First-principles data

According to r²SCAN, one extra H2O molecule (intact or dissociated into two OH groups) in amorphous In-Ga-Zn-O (In:Ga:Zn = 2:1:1) (at a site beside a void where it rests at charge 0 as two hydroxyls, with O bonded to Zn at 1.97 Å, Zn at 2.04 Å, Ga at 2.08 Å, and O bonded to Zn at 2.01 Å, In at 2.23 Å, In at 2.35 Å, Fermi level at the conduction band minimum, against water vapour) (remark: a learned potential made the glass; not checked against measurements, and a related check on crystals missed; without dispersion; one site in one model; includes a lasting rearrangement of the glass) has a defect formation energy, q = 0 of -1.06 eV.
At the HSE06 (relaxed in HSE06) level, interstitial H in amorphous InGaZnO4 of low density (4.75 g/cm³) (168-atom sample no. 2, Fermi level at the conduction band minimum, against ½H2) (remark: a learned potential made the glass; not checked against measurements) shows an E_f at the most stable site (q = +1) of -1.01 eV and an E_form at the most stable site (q = -1, hydride only for q = -1) of 0.26 eV.
According to transition-state theory on r2SCAN+rVV10, the reaction Ru(PhEt)(Et-chd) → Ru(PhEt)* + Et-chd (Ru(PhEt)(Et-chd) = (1-ethyl-1,4-cyclohexadiene)(ethylbenzene)ruthenium) on methylated amorphous SiO₂ with 2.8 × 10¹⁴ Si-CH₃/cm² and 1.4 × 10¹⁴ OH/cm² (SiOCH model) (1.45 nm² slab cell, gas phase at 10 Pa) (remark: this method missed its lab check on sticking probabilities; a lower path may exist; an upper limit; from a constrained structure, not a true saddle; one patch of a glass that a learned potential made; the slab may have a lower form; with estimated vibrations) has an Arrhenius E_a of the reaction from the adsorbed state at 250 °C of 1.83 eV, a log10 of the first-order pre-exponential factor for reaction of the adsorbed species in s⁻¹ at 250 °C of 12.0, a log10 of the rate constant from the adsorbed state in s⁻¹ at 250 °C of -5.7 and a log10 of the reactive sticking probability at 250 °C of -16.5.
At the ωB97M(2)//PBE0-D3(BJ) level, the gas-phase reaction La(nPr)3 → La(nPr)2 + nPr (remark: not checked against measurements) shows a bond-breaking enthalpy at 298 K of 273.2 kJ mol⁻¹.
At the HSE06//r2SCAN+rVV10 level, initially bare a-HfO₂ after replacement of 0.8 O/nm² with F (2 F per O replaced) (1.20 nm² slab cell) (remark: one patch of a glass that a learned potential made) shows a shift of the vacuum level from the unmodified surface, relative to the potential deep in the slab of 0.32 eV.
At the HSE level, a pair made of substitutional Zn and a H interstitial (Zn_{Si}–Hᵢ) in silicon (Si) (charge 0, spin 1/2, about C1 symmetry, nucleus: Si with 4 Si at 2.35 to 2.36 Å, 3.76 Å from the atom with the most spin) (remark: probably depends on the cell's size) shows a Voronoi atomic spin population ρ of 0.025 electrons, a local s-channel spin population (PAW-sphere projection) of 0.001 electrons, a p contribution to the site's PAW-sphere spin magnetisation of 0.011 electrons and a d-orbital spin population in the atom's PAW sphere of 0.001 electrons.
At the PBEsol (partly with r2SCAN force constants) + T-matrix and Boltzmann transport level, Ge on the C site (Ge_{C}) in 4H-silicon carbide (4H structure, h site of the C sublattice, defect charge +1, 1 unpaired e⁻, 1 × 10^20 defects per cm³, scattering by free carriers omitted, mean over directions) (remark: the same calculation in r2SCAN missed its lab check on dopants that give free carriers; the defect's scattering is probably a little low; leaves out scattering by the defect's spin or reorientation; rough, as its electronic state depends on the k-points; sensitive to a small gap between the defect's levels) shows a phonon thermal conductivity at 300 K with defect-induced force-constant changes but no mass difference of 193 W/mK.
According to HISS, an O vacancy near the interface of amorphous HfO2 on amorphous In3GaZn2O8 (3.4 Å into the amorphous HfO2 from interface 1, at a site bonded to 3 Hf) (remark: one site in one model; one charge is only metastable; the defect moves or rebonds away from this site; not converged with the cell's size; a lower structure may be missing; the same calculation in HSE06 missed its lab check) has a Fermi level above the amorphous In₃GaZn₂O₈ VBM at which charge states +2 and +1 have equal formation energy of 4.47 eV and a Fermi level above the amorphous In₃GaZn₂O₈ VBM at which charge states +2 and 0 have equal formation energy of 4.10 eV.
According to HSE, nitrogen substituting for oxygen in amorphous gallium zinc oxide with Ga:Zn = 5:1 (O site, originally CN = 3 with r(O–Ga) = 1.80, 1.83 Å and r(O–Zn) = 2.03 Å) (remark: a learned potential made the glass; not checked against measurements, and a related check on crystals missed; one site in one model) has an E(+1/−1) - E_VBM of 2.04 eV.
According to r2SCAN+rVV10, one Xe atom in organosilicate glass (SiCOH) with 25% of the bridging O atoms replaced by CH₂ (Si₃₂C₁₆O₄₈H₃₂ supercell) (migration bottleneck in a single cell, within a ring of 8 Si, 1 C and 7 O, nearest atom of the unperturbed glass 1.81 Å from the center, Xe–H the shortest contact at 2.71 Å) (remark: not checked against measurements; the glass is a bond-switching model) has an energy barrier for permeation from the gas phase to the highest saddle point on the most favourable path through the glass of 1.18 eV, an overall diffusion barrier along the optimal minimum-energy path (MEP) through the glass, referenced to the lowest-energy site of 1.50 eV and a ZPE correction to the permeation barrier of 0.01 eV.
At the HSE level, polar orthorhombic (Pca21) ZrO2 with Sr on 6.25% of the cation sites and compensating vacancies on 3.12% of the O sites, with the dopants filling adjacent cation planes in turn, normal to the polar phase's c axis (stress-free, Zr30Sr2O62 cell, single domain, axis 1 the long one and 3 along the polarization as counted from fluorite) (remark: not checked against measurements; functionals disagree widely) shows a d33 of 0.0 pm/V and an effective d33,f of a film clamped by its substrate, along c of -2.12 pm/V.
At the r²SCAN level, polar orthorhombic (Pca21) ZrO2 with Ti on 6.25% of the cation sites ((001) film at -2% biaxial strain, one quasi-random Zr30Ti2O64 cell) (remark: not checked against measurements) shows a direction-averaged clamped-strain static permittivity of 26.1, a static dielectric constant perpendicular to the film plane at constant strain of 29.0, an orientationally averaged ε_∞ of 5.17, an ε_a at fixed strain (static, long axis) of 22.2, a strain-clamped static dielectric constant ε_bb of 27.2 and an ε_cc(0) at fixed strain, c being the polar axis of 29.0.
According to r2SCAN+rVV10//rev-vdW-DF2, CH2CHCH2 adsorbed on Si-terminated CoSi2(111) (remark: the same calculation in rev-vdW-DF2 missed its lab check) has a formation energy relative to CH₄(g) and H₂(g) of 2.48 eV.
At the r²SCAN level, the Σ9 (221)[1-10] symmetric tilt grain boundary in CsCl-type NiAl (pulled along its normal at 0 K with the lateral lattice held, 56-site bicrystal 4.0 Å across at its narrowest with boundaries 14 Å apart, 450 eV cutoff, strain counted from the clean bicrystal's length) (remark: a lower structure of the boundary may exist) shows a distance between the Al-Ni neighbours that the load stretches most (at 0% strain) of 2.55 Å and a maximum void radius (center to nearest nucleus) at 0% strain of 2.1 angstrom.
According to r²SCAN, aluminum at the coincidence-lattice interface of copper (111) with the titanium-terminated (111) face of TiN (0.66 nm² of interface per solute atom, surface cell ratio 4:3, relative rotation 30°, residual TiN strain -2.4% / -2.4%) (remark: this method missed its lab check; an idealized interface, with no sites tried inside the TiN; the conductor would break within itself first) has a Rice-Wang ΔW_sep per solute, solute retained on the cleaved Cu surface (< 0 embrittling) of -0.01 eV and a work of separation with solute minus that without, per area (solute on the Cu side of the fracture) of 0.00 J m-2.
At the r²SCAN level, an O atom (bonded to 4 In; 3.93 Å from the defect) at interstitial H (charge -1; as H on metal; nearest metals In at 1.8 Å, In at 1.9 Å, In at 3.2 Å, In at 3.3 Å and In at 3.4 Å) in In₂O₃ in the amorphous phase (remark: not checked against measurements; a learned potential made the glass; usually not the lowest form at this charge; includes a lasting rearrangement of the glass; without the cell's charged background, about 0.2 eV higher per unit of positive charge; with the core hole its sign may differ) shows a ΔE_B(O 1s, initial state) with respect to the pristine-film O average of -0.04 eV and a ΔE_B(O 1s, initial state) with respect to the same site in the defect-free cell of 0.28 eV.
According to RPBE + dilute-defect thermodynamics, Os_Al–Al_i defect pair in Os₂Al₃ [I4/mmm, #139] (most stable of the geometries considered) (remark: not checked against measurements; uses lower magnetic states in which it wasn't relaxed) has an effective defect formation energy E_f,eff from the local Arrhenius slope of concentration at 300 °C, stoichiometric compound of 6.01 eV, an E_f^eff (300 °C, 0.2 at.% excess Al) of 6.78 eV and an E_f^eff (300 °C, 0.2 at.% excess Os) of 5.24 eV.
According to r2SCAN + a Boltzmann size-effect model, Pd5AgP [P4/mmm] ((101) top surface, current in that plane and perpendicular to [010], single crystal with fully diffuse surfaces) (remark: not checked against measurements; its bulk resistivity comes from a calculation that missed its lab check) has a 295 K resistivity of a 5 nm-thick film of 23.4 micro-ohm cm, a 295 K resistivity of a 10 nm-thick film of 17.0 micro-ohm cm and a 295 K resistivity of a 20 nm-thick film of 13.5 micro-ohm cm.
According to ωB97M-V//PBE0-D3(BJ), the gas-phase reaction InCl2(dmp) → InCl2 + dmp (dmp: 3-dimethylaminopropyl) (remark: not checked against measurements) has a bond-breaking enthalpy at 298 K of 350.0 kJ mol⁻¹, a reaction Gibbs energy, Δ_rG, at T = 298 K and p = 1 bar of 286 kJ mol⁻¹, a reaction Gibbs energy, Δ_rG, at T = 500 K and p = 1 bar of 241 kJ mol⁻¹ and a reaction Gibbs energy, Δ_rG, at T = 700 K and p = 1 bar of 197 kJ mol⁻¹.
At the optB88-vdW//r2SCAN+rVV10 level, the reaction AsH3 → AsH2* + H* on a-Al₂O₃ slab with 7.2 surface OH per nm² (in-plane cell area 1.11 nm²) (remark: not checked against measurements; one patch of a glass that a learned potential made; the slab has a lower form) shows a ΔE_rxn (separated reactants → adsorbed products) of 1.16 eV.
According to r2SCAN+rVV10, an unsupported 8-cation-layer (101) slab cleaved from ferroelectric o-ZrO₂ (Pca21) (polar axis ∥ c, 1 O removed and 1 NH put in instead at each surface of a 37 Å² cell) (remark: not checked against measurements; it may have no barrier to the lower form; sensitive to the arrangement of H; only metastable; the k-mesh can miss a band edge) has a bulk-referenced electron affinity (positive polarization face) of 1.05 eV and an electron affinity (EA) based on the bulk conduction band edge, on the face with negative polarisation charge of 3.32 eV.
At the transition-state theory on optB88-vdW//r2SCAN+rVV10 level, the reaction SiMe3(OMe) → SiMe3* + OMe* (SiMe3(OMe) = methoxytrimethylsilane) on bare ruthenium(0001) (1.01 nm² slab cell, gas phase at 10 Pa) (remark: r2SCAN+rVV10 missed its lab check on sticking probabilities; crowded by its periodic images; from a constrained structure, not a true saddle; the product can fall back, so it assumes a further step that takes 1 s; with estimated vibrations) shows a base-10 logarithm of the per-site net rate in s⁻¹ at 150 °C, assuming no competing reactions of -3.0, a base-10 logarithm of the per-site net rate in s⁻¹ at 250 °C, assuming no competing reactions of -5.2, a base-10 logarithm of the per-site net rate in s⁻¹ at 350 °C, assuming no competing reactions of -6.7 and a base-10 logarithm of the per-site net rate in s⁻¹ at 450 °C, assuming no competing reactions of -7.8.
At the HSE06+rVV10 on r2SCAN+rVV10 geometries level, one rhodium atom on free-standing monolayer 1H-MoSe₂ with one molybdenum vacancy (adsorption site, 80-atom periodic sheet) shows an energy of the highest occupied state referenced to the atom-side vacuum level of -5.34 eV and a LUMO energy referenced to vacuum at the atom-bearing face of -4.40 eV.
According to ωB97M-V//ωB97X-D3(BJ), gaseous MoCp (name: (cyclopentadienyl)molybdenum) (remark: not checked against measurements) has a VEA of 0.79 eV, an electron affinity (adiabatic) of 0.94 eV and a VDE of the anion of 0.97 eV.
At the LAK on r2SCAN geometries level, a Ga atom (bonded to 4 O; 3.05 Å from the defect) at an O vacancy (charge +2; the missing O was bonded to 2 In and 1 Ga; nearest metals In at 2.1 Å, In at 2.7 Å, Ga at 3.0 Å, Ga at 3.1 Å and Ga at 3.2 Å) in amorphous In-Ga oxide (In:Ga = 1:1) (remark: such values missed their lab check; a learned potential made the glass; includes a lasting rearrangement of the glass) shows a ⁷¹Ga quadrupole coupling C_Q (eQV_zz/h) of -15.0 MHz.
At the GGA-PBEsol level, the band of the bend of NH bonded to two Si (one mode per cell) at the reacting site before the step N-MoF5* + N2H4 → N-MoF4(NHNH2)* + HF (earlier: MoF6 binds at N-H and loses F as HF; one surface proton had also moved) on β-Si₃N₄(0001) with NH₂ and NH coverages of 6.0 and 6.0 nm⁻² (1.5 nm² per periodic cell) (remark: such values missed their lab check in r2SCAN+rVV10) shows a ν̃_harm of 1202 cm^-1.
At the scalar-relativistic ωB97M-V level, the oxygen–argon neutral-atom pair in isolation (lowest-energy electronic solution found, classical scattering integral over the repulsive part of the pair potential, energy as E_CM) (remark: not checked against measurements) shows a diffusion cross section at 100 eV of 2.04 Å², a diffusion cross section at 300 eV of 1.21 Å², a diffusion cross section at 1000 eV of 0.529 Å² and a diffusion cross section at 3000 eV of 0.209 Å².
At the B2GP-PLYP-D3(BJ)//ωB97X-D3(BJ) level, the gas-phase dissociative ionization e⁻ + ZnCl(OiPr) → ZnCl⁺ + OiPr + 2 e⁻ (remark: not checked against measurements) shows a 0 K thermochemical limit for the reaction of 12.57 eV.
According to r2SCAN+rVV10, one Sc atom on suspended single-layer 1H-WS₂ with two vertically aligned S vacancies, one per face (transition-state structure for through-plane migration across the sheet) has a sheet deformation energy of 5.98 eV.
According to HSE, Ta₃Ni₂Si [Fd3̄m, #227] (relaxed using the r2SCAN functional) has a ballistic conductance per unit area across the (001) plane of 0.169 ×10¹⁵ S/m², a ballistic conductance per unit area across the (110) plane of 0.173 ×10¹⁵ S/m² and a ballistic conductance per unit area across the (111) plane of 0.177 ×10¹⁵ S/m².
According to HSE06+rVV10 on r2SCAN+rVV10 geometries, single Pt atom on freestanding pristine monolayer 1H-MoS₂ (adsorption site, 81-atom periodic sheet) has an energy of the highest occupied state referenced to the atom-side vacuum level of -6.16 eV and a LUMO energy referenced to vacuum at the atom-bearing face of -4.13 eV.
According to r2SCAN+rVV10, the etch step *NH2 + *NH → *N + NH3(g) (NH3 forming from NH2 and a neighbouring NH; once the site has reacted with 3 HF) on clean AlN(101̄0) (0.93 nm² slab cell) (remark: not checked against measurements; the initial surface may have a lower form) has a ΔE to the separated products of 4.93 eV and a reaction energy with the adsorbed products as the final state of 2.79 eV.